First-principles data

ωB97M-V/SMD//B3LYP-D4 run on H3PO4-assisted hydrolysis of the Si–N bond in the silicon oxynitride cluster model Si(OSiH3)(NH2)2-NHSiH3 in aqueous solution, with 3 extra explicit water molecules and 1 M etchant, via an associative route (remark: this method missed its lab check; no saddle was found, so a constrained structure stands in for it) finished: free energy of the Si–O bond-forming transition state TS1 relative to the isolated reactants at 25 °C = 27.6 kJ mol⁻¹
r2SCAN-D4/SMD//B3LYP-D4 run on the aqueous cleavage of the Si-O bond of Si(OSiH3)3-OH (a cluster model of SiO2) by water, 3 further explicit waters, in pure water, associative path (remark: this method missed its lab check; in ωB97M-V/SMD it lies below a neighboring minimum, so is no barrier from that side) finished: free energy of the Si–O bond-forming transition state TS1 relative to the isolated reactants at 25 °C = 54.1 kJ mol⁻¹, Gibbs free energy of the second transition state (H transfer) relative to the separated reactants at 25 °C = 65.9 kJ mol⁻¹, ΔG‡ for H transfer via TS3 measured from the separated reactants at 25 °C = 63.4 kJ mol⁻¹, ΔG‡ of TS4 (Si–O bond scission) measured from the separated reactants at 25 °C = 49.1 kJ mol⁻¹
ωB97M-V/C-PCM//B3LYP-D4 run on breaking of the Hf-O bond by H3PO4(aq) in hafnium silicate modeled as the cluster HfF3-OSi(OH)3, plus 3 explicit H2O, etchant conc. 1 M, route beginning with attachment of the incoming group to the metal (remark: this method missed its lab check; no saddle was found, so a constrained structure stands in for it; includes the metal's uptake of water; the metal may hold too few waters; forms with a further bridge, which can be much lower, were left out) finished: free energy of the Hf–O bond-forming transition state TS1 relative to the isolated reactants at 25 °C = -42.2 kJ mol⁻¹, ΔG‡ of TS4 (Hf–O bond scission) measured from the separated reactants at 25 °C = -53.5 kJ mol⁻¹
ωB97M-V/C-PCM//B3LYP-D4 run on Si–Si backbond rupture by F⁻ in an aqueous medium at a Si(100) site modeled as SiF2-Si on an edge of a Si10 cage with H termination, with 3 extra explicit water molecules and 1 M etchant, via an associative route (remark: this method missed its lab check; no saddle was found, so a constrained structure stands in for it; in ωB97M-V/SMD it lies below a neighboring minimum, so is no barrier from that side) finished: free energy of the Si–F bond-forming transition state TS1 relative to the isolated reactants at 25 °C = 34.9 kJ mol⁻¹
r2SCAN-D4/SMD//B3LYP-D4 run on aqueous cleavage of the Ge-Si bond of Ge(OSiH3)(SiH3)2-SiH3 (a cluster model of SiGe under its native oxide) by F⁻, with 3 extra explicit water molecules and 1 M etchant, via an associative route (remark: this method missed its lab check; no saddle was found, so a constrained structure stands in for it) finished: free energy of the Ge–F bond-forming transition state TS1 relative to the isolated reactants at 25 °C = 52.1 kJ mol⁻¹
r2SCAN-D4/SMD//B3LYP-D4 run on Si–O bond cleavage in SiH(OSiH3)2–OSiH3 (hydrogen silsesquioxane cluster model) by F⁻ in aqueous solution, with 3 extra explicit water molecules and 1 M etchant, via an associative route (remark: this method missed its lab check; in ωB97M-V/SMD it lies below a neighboring minimum, so is no barrier from that side) finished: free energy of the Si–F bond-forming transition state TS1 relative to the isolated reactants at 25 °C = 34.0 kJ mol⁻¹
LC-ωPBE-D3(BJ)/SMD//B3LYP-D4 run on aqueous cleavage of the Si-Sb bond of SiH2(OH)-SbH2 (a cluster model of antimony-doped silicon) by HF2⁻, with 3 extra explicit water molecules and 1 M etchant, via an associative route (remark: this method missed its lab check; the vibrations don't confirm a saddle) finished: free energy of the Si–F bond-forming transition state TS1 relative to the isolated reactants at 25 °C = 49.5 kJ mol⁻¹
PBE0-D3(BJ)/SMD//B3LYP-D4 run on aqueous cleavage of the Si-H bond of Si(OH)-H on an edge of a ten-atom cage cut from silicon and capped with H, as on a (100) face (a cluster model of silicon) by water, 3 additional explicit water molecules, pure water, associative mechanism (remark: this method missed its lab check; in ωB97M-V/SMD it lies below a neighboring minimum, so is no barrier from that side) finished: free energy of TS1 with respect to the isolated reactants at 25 °C (Si–O formation with 2 H transfers) = 76.4 kJ mol⁻¹
r2SCAN-D4/SMD//B3LYP-D4 run on Ge-Si oxidation reaction of Ge(SiH3)2(OH)-SiH3 (a molecular model of SiGe) with aqueous peroxyacetic acid, 1 M etchant, +3 explicit H2O, multi-step oxidation (remark: this method missed its lab check; the vibrations don't confirm a saddle) finished: free energy of the Si–O bond-forming transition state TS1 relative to the isolated reactants at 25 °C = 66.7 kJ mol⁻¹
r2SCAN-D4/SMD//B3LYP-D4 run on aqueous cleavage of the Si-O bond of Si(OH)3-OSi(OH)3 (a cluster model of SiO2) by water (helped by NH4⁺), with 3 extra explicit water molecules and 1 M etchant, via an associative route (remark: this method missed its lab check; in ωB97M-V/SMD it lies below a neighboring minimum, so is no barrier from that side) finished: free energy of the Si–O bond-forming transition state TS1 relative to the isolated reactants at 25 °C = 52.2 kJ mol⁻¹, Gibbs free energy of the second transition state (H transfer) relative to the separated reactants at 25 °C = 57.9 kJ mol⁻¹
ωB97M-V/SMD//B3LYP-D4 run on aqueous Si–N bond cleavage in Si(NHSiH3)2F-NHSiH3 (Si3N4 cluster model) by H2O with the assistance of H2SO4, associative route in 1 M pre-associated etchant with 3 extra explicit solvent waters (remark: this method missed its lab check; no saddle was found, so a constrained structure stands in for it) finished: free energy of the Si–O bond-forming transition state TS1 relative to the isolated reactants at 25 °C = 44.7 kJ mol⁻¹
LC-ωPBE-D3(BJ)/SMD//B3LYP-D4 run on hydrolysis of the Si–C bond of Si(OH)3-CH3 (a low-k organosilicate cluster model) in aqueous solution, 3 additional explicit water molecules, pure water, associative mechanism (remark: this method missed its lab check; in ωB97M-V/SMD it lies below a neighboring minimum, so is no barrier from that side) finished: free energy of TS1 with respect to the isolated reactants at 25 °C (Si–O formation with 2 H transfers) = 109.9 kJ mol⁻¹
ωB97M-V/C-PCM//B3LYP-D4 run on aqueous HO2⁻ oxidation of the Si–Ge bond in SiGe below its native oxide (modeled by the cluster Si(OSiH3)2(GeH3)-GeH3), 1 M etchant, +3 explicit H2O, multi-step oxidation (remark: this method missed its lab check; no saddle was found, so a constrained structure stands in for it) finished: free energy of the Si–O bond-forming transition state TS1 relative to the isolated reactants at 25 °C = 37.3 kJ mol⁻¹
LC-ωPBE-D3(BJ)/SMD//B3LYP-D4 run on aqueous oxidation of the Si-Si bond of Si(SiH3)F2-SiH3 (a cluster model of silicon) by H2O2 with H3O⁺, 3 additional explicit water molecules, 1 M preassociated etchant, stepwise oxidation (remark: this method missed its lab check; in ωB97M-V/SMD it lies below a neighboring minimum, so is no barrier from that side) finished: free energy of TS1 (Si–O formation with H transfer) relative to the isolated reactants at 25 °C = 46.1 kJ mol⁻¹
ωB97M-V/C-PCM//B3LYP-D4 run on hydrolysis of the Si–C bond of Si(OSiH3)(OH)2-CH3 (a low-k organosilicate cluster model) in aqueous solution, 3 additional explicit water molecules, pure water, associative mechanism (remark: this method missed its lab check; in ωB97M-V/SMD it lies below a neighboring minimum, so is no barrier from that side) finished: free energy of TS1 with respect to the isolated reactants at 25 °C (Si–O formation with 2 H transfers) = 110.1 kJ mol⁻¹
ωB97M-V/C-PCM//B3LYP-D4 run on Si-O scission by HF2⁻(aq) in SiF3-OSi(CH3)3 (silylated oxide/low-k cluster model), with 3 extra explicit water molecules and 1 M etchant, via an associative route (remark: this method missed its lab check; no saddle was found, so a constrained structure stands in for it) finished: free energy of the Si–F bond-forming transition state TS1 relative to the isolated reactants at 25 °C = 41.9 kJ mol⁻¹